Formula  System  Theory  Remark  Result
the reaction (CH3)2NNH2* → N(CH3)2* + NH2* on Ru(0001) precovered with 1.3 dmbd per nm²  1.59 nm² cell, dmbd: 2,3-dimethylbutadiene  harmonic transition-state theory on r2SCAN+rVV10//rev-vdW-DF2  the same calculation in rev-vdW-DF2 missed its lab check on clean surfaces' barriers; any barrier to entering the layer is left out; may be too fast, as any rise to the separated fragments isn't counted  common logarithm of the reaction probability per surface collision from the gas phase at 300 °C, layer blocking not included 0.0
reaction RhCp(CO)2* → Rh(cyclo[CCHCHCHCH])(CO)2* + H* on Rh(100)  -  harmonic transition-state theory on rev-vdW-DF2  this method missed its lab check on barriers  log10 of the reactive sticking coefficient at 300 °C 0.0
the reaction SiHCl3* → SiHCl2* + Cl* on Si-terminated tetragonal MoSi2(112) precovered with 2.4 (CH3)3CN per nm²  1.65 nm² cell  harmonic transition-state theory on RPBE//rev-vdW-DF2  the barrier may be too low, as DFT didn't follow the whole path  common logarithm of the reaction probability per surface collision from the gas phase at 300 °C, layer blocking not included -27.9
the reaction AlH(CH3)2* → Al(CH3)2* + H* on Al/Sc-terminated Al3Sc(111) precovered with 8.6 Br per nm²  1.16 nm² cell  harmonic transition-state theory on rev-vdW-DF2  this method missed its lab check on clean surfaces' barriers; the saddle has no imaginary mode on a rigid slab; any barrier to entering the layer is left out  common logarithm of the reaction probability per surface collision from the gas phase at 300 °C, layer blocking not included 0.0
formation of HCO* and OH* from HCOOH* on molybdenum (110) precovered with CH2CHCHCH2 at an areal density of 1.8 × 10¹⁴ cm⁻²  1.12 nm² cell  harmonic transition-state theory on r2SCAN+rVV10//rev-vdW-DF2  the same calculation in rev-vdW-DF2 missed its lab check on clean surfaces' barriers; the layer has a lower arrangement that the search missed; any barrier to entering the layer is left out  common logarithm of the reaction probability per surface collision from the gas phase at 300 °C, layer blocking not included 0.0
reaction Ti(N(CH3)2)3(Cp)* → Ti(N(CH3)2)2(Cp)* + N(CH3)2* on Si-terminated C54-TiSi2(111) precovered with 17.6 Ti per nm²  1.82 nm² cell  harmonic transition-state theory on RPBE//rev-vdW-DF2  the surface itself rearranges; may be too fast, as any rise to the separated fragments isn't counted  log10 of the reactive sticking coefficient at 300 °C -4.0
reaction Ru(Me-amd)2(CO)2* → Ru(Me-amd)2(CO)* + CO* on Al-terminated RuAl(100) precovered with 2.5 CH3 per nm²  1.61 nm² cell, Me-amd: N,N'-dimethylacetamidinate  harmonic transition-state theory on RPBE//rev-vdW-DF2  the barrier may be far too high, as the path may not begin at the reactant's lowest pose; the saddle has no imaginary mode on a rigid slab; any barrier to entering the layer is left out; DFT didn't follow the whole path; may be too fast, as any rise to the separated fragments isn't counted  common logarithm of the reaction probability per surface collision from the gas phase at 300 °C, layer blocking not included -23.1
reaction Pt(CH3)2(CO)2* → Pt(CH3)(CO)2* + CH3* on Si-terminated PtSi(011) (axes b < a < c) precovered with 2.5 H per nm²  1.58 nm² cell  harmonic transition-state theory on RPBE//rev-vdW-DF2  may be too fast, as any rise to the separated fragments isn't counted  common logarithm of the reaction probability per surface collision from the gas phase at 300 °C, layer blocking not included -7.4
the reaction Si3H8* → SiH3SiHSiH3* + H* on Si-terminated NbSi2(10-12) precovered with 6.5 Br per nm²  1.53 nm² cell  harmonic transition-state theory on RPBE//rev-vdW-DF2  the surface itself rearranges; the layer rearranges into a higher form than its reference, and a lower one may exist; the barrier may be far too high, as the top wasn't joined to the reactant; getting through the layer probably has a higher barrier; no saddle, as the path falls straight to the products  common logarithm of the reaction probability per surface collision from the gas phase at 300 °C, layer blocking not included -25.6
NH3(ads) → NH2(ads) + H(ads) on Me-amd-precovered (2.5 nm⁻²) Ir(111)  1.61 nm² cell, Me-amd: N,N'-dimethylacetamidinate  harmonic transition-state theory on rev-vdW-DF2  this method missed its lab check on clean surfaces' barriers; any barrier to entering the layer is left out  common logarithm of the reaction probability per surface collision from the gas phase at 300 °C, layer blocking not included -4.4
dissociation of adsorbed Si2H6 into adsorbed SiH3SiH2 and adsorbed H on Ni-terminated δ-Ni2Si(100), axes ordered b < a < c, at a CO precoverage of 5.7 nm⁻²  1.05 nm² cell  harmonic transition-state theory on r2SCAN+rVV10//rev-vdW-DF2  the same calculation in rev-vdW-DF2 missed its lab check on clean surfaces' barriers  common logarithm of the reaction probability per surface collision from the gas phase at 300 °C, layer blocking not included 0.0
the reaction SiH3N(CH3)2* → N(CH3)2* + SiH3* on Co/Si-terminated CoSi(100) precovered with 3.4 CH2CHCH2 per nm²  1.17 nm² cell  harmonic transition-state theory on rev-vdW-DF2  this method missed its lab check on clean surfaces' barriers; the layer rearranges into a higher form than its reference, and a lower one may exist; only an estimate, as no saddle converged; may be too fast, as any rise to the separated fragments isn't counted  common logarithm of the reaction probability per surface collision from the gas phase at 300 °C, layer blocking not included -12.5
TaF5* dissociation into TaF4* and F* on Al-terminated Al3Ta(110) with 17.9 preadsorbed Ta atoms per nm²  1.4 nm² cell  harmonic transition-state theory on r2SCAN+rVV10//rev-vdW-DF2  the same calculation in rev-vdW-DF2 missed its lab check on clean surfaces' barriers; may be too fast, as any rise to the separated fragments isn't counted  log10 of the reactive sticking coefficient at 300 °C 0.0
dissociation RuO4* → RuO3* + O* on the mixed Ru/Si-terminated RuSi(110) surface (CsCl structure) precovered with 7.2 CH3 per nm²  0.97 nm² cell  harmonic transition-state theory on RPBE//rev-vdW-DF2  the surface itself rearranges; no saddle, and the path may rise further; may be too fast, as any rise to the separated fragments isn't counted  common logarithm of the reaction probability per surface collision from the gas phase at 300 °C, layer blocking not included 0.0
SiHCl3* → SiCl3* + H* step on Si-terminated t-WSi2(112) at a N(CH3)2 precoverage of 4.0 nm⁻²  1.24 nm² cell  harmonic transition-state theory on RPBE//rev-vdW-DF2  the barrier may be too low, as DFT didn't follow the whole path; may be too fast, as any rise to the separated fragments isn't counted  common logarithm of the reaction probability per surface collision from the gas phase at 300 °C, layer blocking not included -16.4
Rh(CH2CHCH2)(CO)2* dissociating into Rh(CO)2* and CH2CHCH2* on Si-terminated RhSi (MnP type) (011) (indexed with b < a < c) precovered with 12.6 Si per square nanometre  1.58 nm² cell  harmonic transition-state theory on RPBE//rev-vdW-DF2  the search may have missed a lower arrangement of the layer; may be too fast, as any rise to the separated fragments isn't counted  log10 of the reactive sticking coefficient at 300 °C -0.4